Simulation summary

The band of the skeletal bend at CH bonded to two C and Hf (the lower in wavenumber of 2 such; 4 modes per cell) at the reacting site after the step O-H* + HfCp2Cl2 → O-Hf(C5H5)2Cl* + HCl on α-cristobalite SiO2(101) surface with 4.9 single silanol groups per nm² (lateral cell size 1.6 nm²) was studied in DFT-PBEsol (remark: not checked against measurements; the product may have lower forms), where its infrared band strength per cell for out-of-plane polarisation equals 0.5 km/mol.